CdMgZn4Te6 in Cm | r²SCAN | m_e* 0.13 m₀
HoAsO4 in I41/amd, (100) surface, 10.6 Å film | GGA-PBEsol (remark: doubtful: the cells may be in different spin or electronic states, so their differences needn't come from the stated change) | surface energy γ 0.34 J/m^2
AsNb8P7 in Amm2 | GGA-PBEsol | N(E) within ~0.4 eV of E_F 0.269 states/eV per atom
AsHfNi4P3TiZr in Pm | BEEF-vdW (remark: doubtful: it includes the strain energy of another functional's geometry) | ΔH_mix relative to HfZrTiNi4As4 (Pm) and HfZrTiNi4P4 (Pm) -12.51 meV atom⁻¹